First-principles data

- gaseous ReF2: PBE0-D3(BJ) molecular dipole moment 0.00 D, energy of the highest occupied molecular orbital -7.11 eV, calculated ΔE$_{HOMO}$-LUMO 3.63 eV, zero-point correction 9.0 kJ/mol, standard molar entropy S°_m(298 K) 284 J/(mol K), harmonic wavenumber of the most intense infrared absorption 624 cm⁻¹
- InGaZnO$_{4}$ [P2/m, No. 10], ($\mathrm{Al_{Zn}}$ + $\mathrm{V_{In}}$) complex, Ga and Zn ordered in rows, charge -1, spin 1/2, on the In site with 6 O at a mean 2.19 Å, about Cs symmetry, nucleus: O with 1 Zn at 2.02 Å and 2 In at 2.22 to 2.23 Å, with the most spin: PBEsol on HSE06 geometries isotropic ¹⁷O hyperfine constant A$_{iso}$ -20.8 MHz, anisotropic ¹⁷O hyperfine coupling constant b (A∥ = a + 2b) -83.0 MHz, quadrupolar coupling constant χ of oxygen-17 -7.97 MHz, spin-up minus spin-down electron count in the atom's Voronoi cell 0.581 electrons
- RuAl [Pm-3m], step along [010] on the Al-ended (100) surface, unreconstructed, one layer high, from the vicinal (201) surface with terraces 6.0 Å wide, lowest-energy edge termination in PBEsol at midway chemical potentials, whose least coordinated atom is Al with 6 neighbours, with 0.5 more Al atoms per period than the crystal and its terraces would have: PBEsol E$_{step}$(unrelaxed) − E$_{step}$(relaxed) per step period -115 meV, additional missing neighbours per period along the step compared with the terraces (within 3.09 Å) 6, step-edge repeat length 2.98 Å, h$_{step}$ 2.98 Å
- baddeleyite (ZrO$_{2}$), point defect $\mathrm{S_{O}}$, charge +2, on the O site with 3 Zr at 2.05 to 2.16 Å, atom: O with 1 S at 1.70 Å and 3 Zr at 2.18 to 2.28 Å, 1.7 Å from the defect: PBEsol ΔSCF on r2SCAN geometries (remark: such values missed their lab check) O 1s binding energy shift with respect to the corresponding site in the pristine bulk 2.38 eV, O 1s core-level shift with respect to the site-averaged pristine bulk value 2.15 eV
- gaseous AlHMe, name: hydrido(methyl)aluminium: ωB97X-D3(BJ) zero-point energy 1.101 eV, harmonic wavenumber of the lowest-frequency vibration 119 cm⁻¹, ω$_{max}$ (harmonic) 3148 cm⁻¹
- gas-phase reaction Pd(thd)2 → Pd(thd) + thd, thd: 2,2,6,6-tetramethyl-3,5-heptanedionato: a collision-limit estimate on ωB97M(2)//PBE0-D3(BJ) (remark: not checked against measurements) common logarithm of an upper bound on the high-pressure-limit rate constant in s⁻¹ at 200 °C -18.5, common logarithm of an upper bound on the high-pressure-limit rate constant in s⁻¹ at 300 °C -11.2, common logarithm of an upper bound on the high-pressure-limit rate constant in s⁻¹ at 400 °C -6.0
- AlCl/Mo(110), 1.12 nm² cell: rev-vdW-DF2 work function at a coverage of 13.4 per nm² 5.02 eV, Bader net charge per adsorbed species (mean) at 13.4/nm² 0.33 e
- BuPO3H2 adsorbed on Ru(0001), with a quarter layer of O in hcp hollows (2×2), coverage 0.57 per nm², intact: r2SCAN+rVV10 surface deformation energy 0.07 eV, distortion energy of the adsorbate, E$_{dist}$,ads 0.28 eV, ΔE$_{int}$ of the deformed adsorbate and slab -2.62 eV, nonlocal vdW term of the adsorption energy -0.67 eV
- N,N'-diisopropylformamidine adsorbed on α-cristobalite SiO2(101) with 4.9 single silanols per nm², coverage 0.61 per nm², intact: r2SCAN+rVV10 shortest H···N hydrogen-bond distance (surface O-H donor) 1.50 Å, largest Δd(C-N) on adsorption -0.018 Å
- zinc blende ZnS [F$\bar{4}$3m, No. 216], ($\mathrm{V_{Zn}}$ + $\mathrm{V_{Zn}}$) complex, in its lowest form at each charge: DD-r2SCAN (remark: the pair may not be bound; not checked against measurements) (3−/2−) thermodynamic transition level above the valence band edge 2.13 eV, rate of change with pressure of E$_{T}$ − E$_{V}$ for the (-2/-3) level -21 meV/GPa, pressure coefficient of the depth of the (-2/-3) charge transition level below the conduction band edge 82 meV/GPa
- a 4-atom Mo cluster on hydroxylated monoclinic HfO2(-111), with 2.3 terminal OH and 2.3 bridging OH per nm², lowest form found, unreacted with the surface: rev-vdW-DF2 (remark: the same calculation in r2SCAN+rVV10 missed its lab check; rests on an intact structure that is metastable against reacting with the surface) binding energy per atom relative to isolated adatoms (positive = bound) 2.27 eV, E/atom above the bulk metal 2.67 eV, cohesive energy per atom of the adsorbed cluster, including its bonding to the surface, vs. free atoms (positive = bound) 4.09 eV, fragmentation energy into adsorbed clusters of 2 and 2 atoms 2.83 eV
- Si(100)-(2×1), with one H on each dimer atom, etch step (*Si)2(*SiH)SnH + HCl(g) → (*Si)2SnHCl + *SiH2 (HCl breaking the Sn-Si dimer bond; Sn in place of the reacting Si atom), 1.18 nm² cell: HSE06-D3(BJ)//r2SCAN+rVV10 (remark: not checked against measurements) energy change on adsorption of the intact reactant (negative if bound) -0.18 eV, product energy relative to the separated reactants -0.62 eV
- reaction IrH(PF$_{3}$)$_{3}$(g) + e⁻ → IrH(PF$_{3}$)$_{2}$⁻(g) + PF$_{3}$(g): r2SCAN-D4//ωB97X-D3(BJ) (remark: not checked against measurements) thermochemical threshold at 0 K 0.07 eV
- beta-Ga$_{2}$O$_{3}$ [C2/m, No. 12], point defect $\mathrm{V_{O}}$, charge +1, spin 1/2, on the O site with 3 Ga at a mean 1.91 Å, about Cs symmetry, nucleus: Ga with 5 O at 1.90 to 2.03 Å, 3.49 Å from the atom with the most spin, mean of 2 alike: HSE06 (remark: this charge is never the stable one; the isotropic part lacks core polarization) ⁶⁹Ga A-tensor eigenvalue of least magnitude 81.7 MHz, gallium-69 hyperfine parameter along the principal axis of second-strongest coupling 82.0 MHz, ⁶⁹Ga principal hyperfine coupling constant (largest in magnitude) 104 MHz
- gas-phase reaction SiCpCl3 → SiCl3 + Cp: a collision-limit estimate on CCSD(T)//PBE0-D3(BJ) (remark: not checked against measurements) common logarithm of an upper bound on the high-pressure-limit rate constant in s⁻¹ at 200 °C -15.4, common logarithm of an upper bound on the high-pressure-limit rate constant in s⁻¹ at 300 °C -9.2, common logarithm of an upper bound on the high-pressure-limit rate constant in s⁻¹ at 400 °C -4.9
- zinc blende GaAs [F$\bar{4}$3m, No. 216], point defect $\mathrm{H_{i}}$, charge +1, no free-carrier scattering, 1e20 defects/cm³: HSE06 (partly with r2SCAN force constants) + T-matrix and Boltzmann transport (remark: the same calculation in r2SCAN missed its lab check on dopants that give free carriers; the defect's scattering is probably a little low; from a small supercell, whose images affect the defect strongly; rough, as an atom is too loosely held to be harmonic) phonon thermal conductivity at 200 K 39.2 W/mK, phonon thermal conductivity at 400 K 22.0 W/mK, phonon thermal conductivity at 600 K 15.3 W/mK
- transfer of CH$_{3}$CH(CH$_{2}$)CH$_{3}$ from adsorbed Al(CH$_{3}$CH(CH$_{2}$)CH$_{3}$)Cl to the Al-terminated γ-TiAl(110) surface to leave adsorbed AlCl: RPBE//rev-vdW-DF2 activation energy (E$_{a}$) relative to the adsorbed reactant state 0.43 eV
- a-InGaO (In:Ga = 1:1), Ga atom (neighbours O at 1.83, 1.86 and 1.89 Å; H at 1.58 Å; nearest metal Ga at 2.90 Å; 1.58 Å from the defect) at an O vacancy holding two H (charge +2; as one H on metal and a hydroxyl; the missing O was bonded to 1 In and 2 Ga; nearest metals Ga at 1.6 Å, In at 2.1 Å, Ga at 2.7 Å, Ga at 3.0 Å and In at 3.2 Å): LAK ΔSCF on r2SCAN geometries (remark: not checked against measurements; a learned potential made the glass; without the cell's charged background, about 0.2 eV higher per unit of positive charge) Ga 2p binding energy relative to the average for gallium in the defect-free film 0.19 eV
- bixbyite In2O3 [Ia-3], interstitial N, charge +3, atom: In with 6 O at 2.08 to 2.43 Å, 2.8 Å from the defect: r2SCAN ΔSCF (remark: such values missed their lab check, which had only other elements) In 3d binding energy shift with respect to the corresponding site in the pristine bulk 1.33 eV, In 3d core-level shift with respect to the site-averaged pristine bulk value 1.29 eV, In 3d initial-state CLS vs. the equivalent site in defect-free bulk 1.37 eV, final-state relaxation contribution to the In 3d BE shift from the perfect-lattice value at the same site -0.04 eV
- clean (0001)-oriented α-Al$_{2}$O$_{3}$ slab, ligand transfer O* + COCl2 → O-COCl* + Cl*, which hands Cl to a top Al atom (originally bonded to 3 O), 1.37 nm² cell: HSE06-D3(BJ)//r2SCAN+rVV10 (remark: not checked against measurements; the barrier may be largely the molecule's release from another site) ΔE‡ relative to the adsorbed state 0.83 eV, transition state energy with respect to the separated reactants -0.21 eV, reverse reaction barrier 2.23 eV
- bare W(100), one impact of a neutral 8 eV He atom, incident along the normal, on a line that passes 0.70 Å from W at the top and 1.64 Å from W 1.5 Å below the top, slab at 0 K, depths below the host's highest atom, negative above it: r2SCAN molecular dynamics (remark: one trajectory, not a mean) projectile–nearest-atom separation at 0.7 fs 3.49 Å, projectile–nearest-atom separation at 4 fs 2.86 Å, projectile–nearest-atom separation at 7.3 fs 2.23 Å, projectile–nearest-atom separation at 10.7 fs 1.63 Å, projectile–nearest-atom separation at 13.8 fs 1.29 Å, projectile–nearest-atom separation at 15.9 fs 1.40 Å
- MFM capacitor at V = 0 (film: Pca21 Hf$_{0.5}$Zr$_{0.5}$O$_{2}$ (001), both electrodes: Pd (111)), 8 cation planes thick, ordered alloy, fcc Pd strained to fit the film, abrupt single-domain model, polarization counted from cubic fluorite: spin-polarized r2SCAN+rVV10 on geometries relaxed without spin (remark: the same calculation in r2SCAN+rVV10 missed its lab check; the electrode is strained by up to 5.4%; includes any change in the interface's bonding) change in electron barrier height on polarisation reversal (pointing away from the electrode minus towards it) -0.34 eV
- Hf(OEt)4 adsorbed on Si0.5Ge0.5(100)-(2×1), with one H on each dimer atom, coverage 0.41 per nm², reacted: its Hf on 1 Ge, 1 of its O on 1 Si, inserted into a surface bond, and in the surface 1 Ge-Si bond opened: ωB97M-V//r2SCAN+rVV10 (remark: not checked against measurements; one random arrangement of the alloy; counts from the monomer, though the vapour can be largely dimers; other products may be lower) adsorption energy with surface reaction, referenced to the gas-phase molecule (exothermic negative) -1.02 eV
- Mo substituted at the Ti position in non-crystalline TiN, mean over sites: RPBE on r2SCAN geometries (remark: not checked against measurements; a learned potential made the glass) substitution energy relative to bulk Mo and bulk Ti 2.23 eV
- EI fragmentation As(CF$_{3}$)$_{2}$ + e⁻ → [CF$_{3}$]⁺ + As(CF$_{3}$) + 2e⁻ (gas phase): ωB97M-V//ωB97X-D3(BJ) (remark: not checked against measurements) thermochemical threshold at 0 K 11.45 eV
- Cu [Fm$\bar{3}$m, No. 225], freestanding 1.24-nm-thick (111)-oriented thin film, 6 atomic layers, with 9 F atoms/nm² adsorbed in an ordered layer on the top face, 300 K, current along [1-21]: RPBE on rescaled r2SCAN geometries (remark: not checked against measurements) ballistic conductance per unit width for a Fermi level shift of -0.2 eV 14.6 G₀/nm, ballistic conductance per unit width for a Fermi level shift of -0.1 eV 14.9 G₀/nm, ballistic conductance per unit width for a Fermi level shift of +0.1 eV 15.2 G₀/nm, ballistic conductance per unit width for a Fermi level shift of +0.2 eV 15.4 G₀/nm
- beta-Si3N4 [P63/m], Si on N's site, charge +1, on the N site with 3 Si at 1.73 Å, atom: Si with 4 N at 1.72 to 1.87 Å, 2.9 Å from the defect: PBEsol ΔSCF on r2SCAN geometries (remark: such values missed their lab check; the frozen core may make Si's shifts 10 to 20% too large) Si 2p core-electron binding energy shift (ΔCEBE) relative to the pristine lattice 0.86 eV
- zinc-blende SiC (3C, F-43m) containing 4.5×10²⁰ Sn atoms/cm³ in place of 0.926% of the C atoms, periodic array of neutral dopants, at the undoped r2SCAN lattice, no spin-orbit coupling: r²SCAN (remark: not checked against measurements) conduction band edge shift ΔE$_{c}$ on doping (lowest split level) -0.092 eV, spectral weight of the lowest sublevel of the split CBM 32 %, shift of the second-lowest split CBM level upon doping 0.030 eV, unfolding weight of the second CBM sublevel in order of increasing energy 66 %
- parallel two-layer stack with HfSe$_{2}$ (AbC) below and SnSe$_{2}$ (AbC) above, sites lettered from the bottom, anions in capitals, strained to a common lattice: optB86b-vdW (remark: not checked against measurements) potential step (top vacuum minus bottom vacuum) -61.5 mV, ω$_{shear}$ (rigid layers) 14.9 cm⁻¹, out-of-plane rigid-layer mode frequency 27.7 cm⁻¹
- isolated system of one neutral potassium atom and one neutral nickel atom, lowest electronic state found, head-on collision, by centre-of-mass energy: scalar-relativistic CCSD(T) (remark: not checked against measurements; less sure, as one determinant describes the pair poorly) closest-approach distance at 1 eV 1.857 Å, closest-approach distance at 3 eV 1.635 Å
- an O vacancy with added 2 H near the interface of amorphous HfO2 on amorphous InGaZn4O7, 0.2 Å into the amorphous HfO2 from interface 1: r²SCAN (remark: one site in one model; one charge is only metastable; a nearby site is lower; a lower state of another sort isn't counted; includes a wider rearrangement of the stack; the same calculation in HSE06 missed its lab check) +2/0 trap level above the valence band edge of amorphous InGaZn$_{4}$O$_{7}$ 2.75 eV
- amorphous 3:1:2 indium-gallium-zinc oxide, O atom (bonded to 3 In and 1 Zn at 2.00 to 2.33 Å), defect-free, quenched sample 3: LAK on r2SCAN geometries (remark: such values missed their lab check; a learned potential made the glass) C_Q (e²qQ/h) of ¹⁷O -1.98 MHz